First-principles data

Task: estimate the PBEsol result for the band of the symmetric C-H stretch of CH3 bonded to Si (3 modes per cell) at the reacting site after the step O-H* + SiMe3(NMe2) → O-SiMe3* + HNMe2 on α-quartz SiO<sub>2</sub>(0001) with 9.7 geminal SiOH/nm² (lateral cell size 1.4 nm²) (remark: not checked against measurements; the product may have lower forms).
Answer: infrared intensity (per cell, field normal to the surface) 2.5 km/mol